First-principles data

When PtTa in P4/mmm is calculated with RPA@r2SCAN, the energy of formation is -0.67 eV/atom.
When AlIrS in Pmn21 is calculated with PBEsol, the energy of formation is -0.56 eV/atom.
We ran HSE06 on Mn2MoO6 in P-31m and found that its energy of formation is -1.72 eV/atom.
When Ag3CoC6N6 in P-31m is calculated with rSCAN (remark: doubtful: it includes the strain energy of another functional's geometry), the energy of formation is 0.34 eV/atom.
When MgHf5 in P4/mmm is calculated with MACE-MPA-0 (machine-learned potential), the energy of formation is 0.05 eV/atom.
We ran MACE-MPA-0 (machine-learned potential) on MgSr2BaTe4 in P2/m and found that its energy of formation is -1.46 eV/atom.
When La2Cu2GeSn in P-6m2 is calculated with SG4, the energy of formation is -0.65 eV/atom.
When TaZr3C2N2 in R-3m is calculated with r2SCAN, the energy of formation is -1.46 eV/atom.
When ordered Cu4Sn0.5Si0.5 in P4/m is calculated with PBEsol, the energy of formation is -0.04 eV/atom.
We ran PBEsol on FrLuTe2 in P63/mmc and found that its energy of formation is -1.27 eV/atom.
We ran mBEEF on TaAg3S2Te2 in C2 and found that its energy of formation is -0.34 eV/atom.
We ran LDA on TaGeSi in C2/m (remark: doubtful: it includes the strain energy of another functional's geometry) and found that its energy of formation is -0.36 eV/atom.